Calculated properties

Compound	Symmetry	Case	Functional	Remark	Result	expt.
monoclinic Mg5In2Ga4O8(PO4)4	C2/m, no. 12	-	r2SCAN	-	bulk modulus B0 137 GPa	-
Mg2TlSn2As5	P1	(01-1) surface	r2SCAN	perhaps lowered by a distortion	surface energy σ 0.62 J/m^2	-
orthorhombic Ba6Mg2MnHfMo2O18	Immm, no. 71	-	r2SCAN+U	-	calculated density 6.60 g/cm³; signed distance to the hull of all other phases (positive above) 33 meV atom⁻¹	-
cubic Ni9As8	Fm-3m, no. 225	(310) slab, spin-restricted	PBEsol	-	surface energy σ 0.97 J/m^2	-
triclinic W7S30	P1, no. 1	-	HSE06+D3	-	calculated band gap 2.38 eV	-
triclinic Au8RuSb7F48	P-1, no. 2	-	r2SCAN+rVV10	-	atomic volume 14.8 Å³/atom	-
TiSnO3	P21/c	-	HSE06	-	formation energy per atom -2.38 eV/atom	-
Ca7Zn16GeSb16	C2/m	element: Ge	r2SCAN, harmonic	-	lowest Γ-point optical phonon frequency (r2SCAN, negative if imaginary) -12 1/cm; r2SCAN maximum zone-center phonon frequency without the nonanalytic correction 192 1/cm; softest cell-doubling zone-boundary phonon in r2SCAN (imaginary frequencies given as negative) -32 1/cm; r2SCAN most negative phonon frequency (0 if no imaginary modes) -32 1/cm; highest frequency in the r²SCAN phonon dispersion 204 1/cm	-
trigonal yttrium oxyselenide	P-3m1, no. 164	-	r2SCAN	-	calculated density 5.54 g/cm³; signed distance to the hull of all other phases (positive above) -87 meV atom⁻¹; cohesive energy of the solid 6.71 eV/atom	-
TiO2	C2/m	-	r2SCAN	-	calculated density 3.46 g/cm³; signed distance to the hull of all other phases (positive above) 45 meV atom⁻¹; cohesive energy of the solid 6.74 eV/atom	TiO2 (phase not stated): cohesive energy = 1913 kJ/mol (atomisation enthalpy at 298 K); TiO2 (rutile, P42/mnm): density = 4.17 g/cm³ (given as specific gravity)
LiYbYWO6	P21	(10-1) surface	r2SCAN	-	surface energy σ 1.01 J/m^2	-
La7BiAuTa7O32	P1	(001) surface	r2SCAN	may be polar	surface energy σ 1.13 J/m^2	-
tetragonal TiSn2O4	P42/mbc, no. 135	-	r2SCAN+U	-	total magnetic moment per atom 0.00 μB per atom	-
hexagonal ZnTa27WSi8N40	P-6m2, no. 187	-	r2SCAN	-	total magnetic moment per atom 0.00 μB per atom	-
monoclinic InNb3O8	P21/m, no. 11	-	r2SCAN	-	calculated density 4.55 g/cm³; signed distance to the hull of all other phases (positive above) 33 meV atom⁻¹; cohesive energy of the solid 6.34 eV/atom	-
orthorhombic W2ReSi6	C222, no. 21	-	r2SCAN	-	calculated density 10.04 g/cm³; signed distance to the hull of all other phases (positive above) 172 meV atom⁻¹; cohesive energy of the solid 5.88 eV/atom; electronic DOS g(EF) 0.51 per eV per atom	-